Simulation summary

Q: What does r2SCAN+rVV10 give for a Pca2_1-phase Hf0.5Zr0.5O2(001) slab between two ZrN(001) contacts held at the same potential (8 cation planes thick, ordered alloy, rock-salt ZrN strained to fit the film, abrupt single-domain model, polarization counted from cubic fluorite) (remark: not checked against measurements)?
A: The lower principal strain of the electrode to fit the film (positive if tensile) is -1.6 % and the higher principal strain of the electrode to fit the film (positive if tensile) is 2.5 %.

Q: What does r2SCAN+rVV10 give for a tetragonal KNbO3(001) thin film (space group P4mm) with rhodium (001) top and bottom electrodes shorted together (16 cation planes thick, ending in NbO2 below and KO above, fcc Rh strained to fit the film, abrupt single-domain model) (remark: not checked against measurements)?
A: The lower principal strain of the electrode to fit the film (positive if tensile) is 4.6 % and the higher principal strain of the electrode to fit the film (positive if tensile) is 4.6 %.

Q: What does r2SCAN+rVV10 give for a (001)-oriented ferroelectric KNbO3 film (P4mm) sandwiched between short-circuited TiN(001) electrodes (16 cation planes thick, ending in NbO2 below and KO above, rock-salt TiN strained to fit the film, started as one domain) (remark: not checked against measurements)?
A: The lower principal strain of the electrode to fit the film (positive if tensile) is -6.0 % and the higher principal strain of the electrode to fit the film (positive if tensile) is -6.0 %.

Task: estimate the r2SCAN+rVV10 result for a wurtzite-phase Ga0.67Sc0.33N (0001) layer between two grounded Zr-terminated ZrN (111) contacts (8 cation planes thick, ordered alloy with zigzag chains of the rarer cation, rock-salt ZrN strained to fit the film, single domain) (remark: not checked against measurements).
Answer: lower principal strain of the electrode to fit the film (positive if tensile) 2.1 % and higher principal strain of the electrode to fit the film (positive if tensile) 2.1 %

Task: estimate the r2SCAN+rVV10 result for a shorted capacitor of wurtzite ZnO (0001) between V-ended VN(111) electrodes (8 cation planes thick, rock-salt VN strained to fit the film, single domain) (remark: not checked against measurements).
Answer: lower principal strain of the electrode to fit the film (positive if tensile) -3.5 % and higher principal strain of the electrode to fit the film (positive if tensile) -3.5 %

Q: What does r2SCAN+rVV10 give for a shorted capacitor of monoclinic (P21/c) HfO2 (001) between O-ended RuO2(100) electrodes (8 cation planes thick, clamped to the polar phase's lattice, twofold axis a along the polar phase's long axis, rutile RuO2 strained to fit the film, single domain) (remark: not checked against measurements)?
A: The lower principal strain of the electrode to fit the film (positive if tensile) is -4.4 % and the higher principal strain of the electrode to fit the film (positive if tensile) is -1.7 %.

Q: What does r2SCAN+rVV10 give for a short-circuited capacitor of (100)-oriented tetragonal HfO2 (space group P42/nmc) with (110)-oriented iridium electrodes (8 cation planes thick, clamped to the polar phase's lattice, pseudocubic indices, fourfold axis in the plane along the polar phase's long axis, fcc Ir strained to fit the film, abrupt single-domain model) (remark: not checked against measurements)?
A: The lower principal strain of the electrode to fit the film (positive if tensile) is -4.0 % and the higher principal strain of the electrode to fit the film (positive if tensile) is -2.3 %.